Computed values

DFT (r2SCAN) run on amorphous InGaZnO4 generated with a cooling rate of 3 K/ps, O atom (bonded to 1 Ga and 2 Zn; 3.44 Å from the defect) at an O vacancy holding two H (charge +2; as one H on metal and a hydroxyl; the missing O was bonded to 2 In and 1 Ga; nearest metals Ga at 1.9 Å, In at 2.0 Å, In at 2.3 Å, Ga at 3.3 Å and Zn at 3.6 Å) (remark: such values missed their lab check; a learned potential made the glass) finished: ¹⁷O QCC (C_Q) = -3.69 MHz, electric field gradient asymmetry parameter = 0.80
ωB97X-D3(BJ) run on gaseous MoCpMe2, name: (cyclopentadienyl)dimethylmolybdenum (remark: a ground state's spin is unsure) finished: Mo Hirshfeld charge = 0.56 e, Hirshfeld charge on the Cp ligand = -0.05 e, Hirshfeld fragment charge per coordinated methyl group = -0.25 e, Mo Hirshfeld spin population = 2.58, Hirshfeld ρ_spin(Cp) = 0.22, Hirshfeld spin population per CH3 ligand = 0.1
transition-state theory on optB88-vdW//r²SCAN+rVV10 run on Si(100) (2×1) reconstructed surface with every dimer atom capped by one Cl, SiH4 adsorbed, cell footprint 1.18 nm² (remark: not checked against measurements) finished: Arrhenius Ea for molecular desorption at 250 °C = 0.08 eV, base-10 logarithm of the rate constant for desorption of the intact molecule in s⁻¹ at 150 °C = 12.0, base-10 logarithm of the rate constant for desorption of the intact molecule in s⁻¹ at 250 °C = 12.2, base-10 logarithm of the rate constant for desorption of the intact molecule in s⁻¹ at 350 °C = 12.3, base-10 logarithm of the rate constant for desorption of the intact molecule in s⁻¹ at 450 °C = 12.4
HSE06 on r²SCAN+rVV10 geometries run on wurtzite-structure Al0.75Sc0.25N with 6.25% anion-site occupancy by oxygen and 2.08% charge-compensating metal-site vacancies, (0001) film, in-plane biaxial strain +1%, a single quasi-random Al35Sc12N45O3 configuration (remark: this method missed its lab check) finished: calculated bandgap (counting any defect levels) = 4.6 eV
ωB97M-V/SMD//B3LYP-D4 run on Ti–O bond cleavage in Ti(OH)2F-OTi(OH)3 (a cluster model of TiO2) by H2O2 in aqueous solution with the reagent's O–O bond left intact, 3 additional explicit waters, etchant concentration 1 mol/L, via initial coordination of the entering group to the metal (remark: this method missed its lab check; includes the metal's uptake of water; the metal may hold too few waters; forms with a further bridge, which can be much lower, were left out) finished: electronic energy of the pre-reaction complex with respect to the separated reactants = -65.2 kJ mol⁻¹, electronic energy of the first transition state (Ti-O bond formation) relative to the separated reactants = -51.1 kJ mol⁻¹, relative electronic energy of IM1 with the bond uncleaved and a new non-water group on the metal center (separated reactants as zero) = -71.4 kJ mol⁻¹, TS2 electronic energy (H transfer, vs. free reactants) = -53.3 kJ mol⁻¹, electronic energy, with respect to the isolated reactants, of the second intermediate with the bond unbroken and a new group other than H2O bound to the metal centre = -73.4 kJ mol⁻¹, electronic energy of the third transition state relative to the separated reactants (Ti-O forms and 2 H transfers) = -80.8 kJ/mol
HSE06 (relaxed in HSE06) run on nitrogen substituting for oxygen in amorphous gallium zinc oxide with Ga:Zn = 1:1, at an O site with original bond lengths of 1.83 and 1.88 Å (Ga–O) and 1.99 Å (Zn–O) (remark: a learned potential made the glass; not checked against measurements, and a related check on crystals missed; one site in one model) finished: effective correlation energy U = 0.22 eV
DFT (r2SCAN) run on α-GaN, (N(i)–S(N)) defect complex, charge 0, Cs symmetry, local vibrational mode: the highest of 4, shared by the defect's N and S finished: harmonic wavenumber = 937 cm^-1, harmonic vibrational wavenumber after ³²S → ³⁴S isotopic substitution at the S atom of the defect = 930 cm^-1, localised-mode wavenumber in the harmonic approximation for ¹⁵N rather than ¹⁴N on the defect's N site = 916 cm^-1
CCSD(T)//ωB97X-D3(BJ) run on the gas-phase ion-pair formation e⁻ + BH2(OH) → BH(OH)⁺ + H⁻ + e⁻ (remark: not checked against measurements) finished: 0 K thermochemical threshold energy = 10.66 eV
harmonic transition-state theory on r²SCAN+rVV10//rev-vdW-DF2 run on the reaction SiH3Cl* → SiH3* + Cl* on Si-terminated tetragonal MoSi2(112) precovered with 16.9 Si per nm², 1.24 nm² cell (remark: the same calculation in rev-vdW-DF2 missed its lab check on clean surfaces' barriers; the surface itself rearranges; the layer rearranges into a lower form than its reference; the layer has a lower arrangement that the search missed; counts from the reactant's rearranged layer) finished: log₁₀ of the forward rate constant kf (s⁻¹) at 200 °C = 5.0, log₁₀ of the forward rate constant kf (s⁻¹) at 300 °C = 6.2, log₁₀ of the forward rate constant kf (s⁻¹) at 400 °C = 7.0, log10 of the reverse rate constant in s⁻¹ at 300 °C, per site at unit coverages = -6.8
DD-PBE0 on HSE06 geometries run on alpha-quartz SiO2 in P3221, P(O) center, charge 0, spin 1/2, about C1 symmetry, nucleus: O with 2 Si at 1.61 Å, 3.08 Å from the atom with the most spin finished: ¹⁷O isotropic hyperfine coupling constant = -13.6 MHz, anisotropic part b of the ¹⁷O hyperfine interaction (A∥ = a_iso + 2b) = -2.48 MHz, quadrupolar coupling constant χ of oxygen-17 = -5.70 MHz, local spin population from Voronoi analysis = 0.025 electrons
r²SCAN+rVV10//rev-vdW-DF2 run on the reaction CH2CH* → C2H2* + H* on Al/Co-terminated CoAl(110) (remark: the same calculation in rev-vdW-DF2 missed its lab check; the slab's lower magnetic state isn't used) finished: energy barrier for the surface reaction from the adsorbed initial state = 0.49 eV
PBE0-D3(BJ)//ωB97X-D3(BJ) run on gaseous Co(NH2NH)(acac), acac: acetylacetonate (remark: a ground state's spin is unsure) finished: energy of the doublet relative to the quartet = 8.5 kJ/mol
hybrid DFT (HSE06) run on diamond (C), Cd(C) center, lowest formation energy configuration for each q (remark: it may have changed its form) finished: formation enthalpy change of the defect in charge state 0 with uniaxial loading along [110] to +1% strain, preferred orientation = -477 meV
vdW-DF2 run on 1,3-dimethylimidazol-2-ylidene adsorbed on TiN(111), with a full layer of O in the places of the next N, intact molecule, surface coverage 1.08 nm^-2 (remark: an idealized termination; a bond of the surface opens) finished: d_min(C_ads-Ti_surf) = 2.19 Å
DFT (PBEsol) run on a single Cu adatom on one layer of pseudomorphic Co on Cu(100) (remark: the added element's arrangement is assumed) finished: distance to the closest Co atom at the energetically most favorable site = 2.38 Å, adatom height at the lowest-energy site, relative to the outermost atom of the clean surface = 1.48 Å, q_Bader at the most stable adsorption site = -0.09 e, abs(μ_spin) on the adatom (Hirshfeld, lowest site) = 0.10 Bohr magnetons
hybrid DFT (HSE06) run on HfSiO4 in I41/amd, (V(O)–N(O)) defect complex, charge +2, spin 1/2, about Cs symmetry, nucleus: N with 1 Si at 1.77 Å and 2 Hf at 2.20 to 2.26 Å, part of the defect and with the most spin finished: l = 1 component of the spin population in the atom's PAW sphere = 0.548 electrons